Computed values

LAK on r2SCAN geometries run on In-Ga-Zn oxide (amorphous, 1:3:6 metal atomic ratio), Ga atom (with a share of the trapped electrons; neighbours O at 1.89, 1.90 and 2.04 Å; nearest metal Zn at 2.61 Å; 1.52 Å from the defect) at an O vacancy (charge 0; the missing O was bonded to 2 Ga and 2 Zn; nearest metals Ga at 1.5 Å, Zn at 1.6 Å, Zn at 2.3 Å, Ga at 2.7 Å and Ga at 3.5 Å) (remark: such values missed their lab check; a learned potential made the glass) finished: quadrupole coupling C_Q of ⁷¹Ga = 23.8 MHz, field-gradient asymmetry η = 0.72
HSE06 on r2SCAN geometries run on amorphous In-Ga-Zn oxide (In:Ga:Zn = 3:1:1), Ga atom (bonded to 5 O; 3.22 Å from the defect) at an O vacancy with one H 2.7 Å away (charge -1; as H on metal; the missing O was bonded to 2 In and 1 Ga; the metals nearest to the vacant site are In at 1.5 Å, Ga at 1.7 Å, In at 2.9 Å, Zn at 3.2 Å and In at 3.3 Å) (remark: such values missed their lab check; a learned potential made the glass; metals trap two of the electrons, and in HSE06 such forms are almost never as stable as charge +1; includes a lasting rearrangement of the glass) finished: quadrupole coupling C_Q of ⁷¹Ga = -16.3 MHz